DFT results

PBEsol run on ZrVRu2 intermetallic [P4/mmm, no. 123] finished: formation enthalpy = -0.32 eV/atom